Simulation summary

SnI2Cl6 in #8
functional: rev-vdW-DF2
net moment: 0.00 μB per atom

ThGeSe in #44
functional: r²SCAN+rVV10
net moment: 0.00 μB per atom